Task: estimate the r²SCAN result for Y<sub>3</sub>Mg<sub>2</sub>Pd<sub>2</sub> [No. 65].
Answer: B<sub>0</sub> 58 GPa

Task: estimate the r2SCAN+U+rVV10 result for Rb<sub>2</sub>CuMnBr<sub>6</sub> [No. 139].
Answer: number of 4p electrons per bromine atom in filled states 5.6 and occupied Br 4p band center relative to the Fermi level -2.45 eV

Task: estimate the r2SCAN+rVV10 result for K<sub>2</sub>Mg<sub>2</sub>BiSb [No. 99].
Answer: energy above hull (E<sub>hull</sub>) 1 meV atom⁻¹, cohesive energy (E<sub>coh</sub>) 2.48 eV atom⁻¹, density ρ 3.94 g/cm3 and ΔE<sub>f</sub> with SOC -0.668 eV atom⁻¹

Task: estimate the r²SCAN result for SrCa<sub>3</sub>Rh<sub>8</sub> [No. 160].
Answer: Sr 4d partial density of states at the Fermi level per eV per Sr atom 0.14, Ca 3d partial density of states at the Fermi level per eV per Ca atom 0.10 and Rh 4d partial density of states at the Fermi level per eV per Rh atom 1.03

Q: What does r²SCAN give for Y<sub>6</sub>O<sub>5</sub>F<sub>8</sub> [No. 21]?
A: The electron DOS effective mass is 1.2 m0, the effective conduction band density of states (300 K) is 3.5e+19 cm⁻³, the energy difference between the first and second conduction bands is 0.26 eV, the effective hole mass is 1.9 m0, the density-of-states mass m<sub>d</sub>* for holes is 7.8 m0 and the N<sub>v</sub> at 300 K is 5.5e+20 cm⁻³.

Q: What does r²SCAN give for Ni<sub>2</sub>AuAl [No. 123]?
A: The reflectance (λ = 450 nm) is 55 %, the reflectance (λ = 550 nm) is 60 %, the reflectance (λ = 633 nm) is 63 % and the reflectance (λ = 650 nm) is 64 %.

Q: What does r²SCAN give for Mg<sub>2</sub>InAl [No. 47]?
A: The bare conduction-electron plasma energy E<sub>p</sub> is 8.92 eV, the minimum Drude plasma frequency over polarization directions is 8.72 eV, the lowest plasmon frequency is 12.32 eV, the plasmonic FOM (−Re ε/Im ε) at 633 nm is 0.94, the α<sub>s</sub> (opaque sample) is 18 % and the visible transmittance T<sub>vis</sub> at a film thickness of 10 nm is 11 %.

Q: What does r²SCAN give for Gd<sub>2</sub>Ta<sub>2</sub>O<sub>7</sub>Cl<sub>2</sub> [No. 12]?
A: The d<sub>NN</sub>(Ta–O) is 1.90 angstrom, the d<sub>NN</sub>(Gd–O) is 2.32 angstrom and the d<sub>NN</sub>(Gd–Cl) is 2.84 angstrom.

Q: What does r²SCAN give for WPd<sub>6</sub>Pt [No. 38]?
A: The atomic volume is 15 Å³/atom.

Q: What does r²SCAN give for Hf<sub>3</sub>Pt<sub>12</sub>Ga [No. 123]?
A: The average Bader charge of Hf is 2.00 e, the average Bader charge of Pt is -0.58 e and the average Bader charge of Ga is 0.94 e.

Task: estimate the r²SCAN result for Sr2Rh4BiAs3 [P-4m2].
Answer: Sr 4d partial density of states at the Fermi level per eV per Sr atom 0.35, Rh 4d partial density of states at the Fermi level per eV per Rh atom 0.66, Bi 6s partial density of states at the Fermi level per eV per Bi atom 0.065, Bi 6p partial density of states at the Fermi level per eV per Bi atom 0.33, As 4s partial density of states at the Fermi level per eV per As atom 0.040 and As 4p partial density of states at the Fermi level per eV per As atom 0.39

Task: estimate the r²SCAN result for LaAuSi2 [Cmcm].
Answer: atomic volume 21 Å³/atom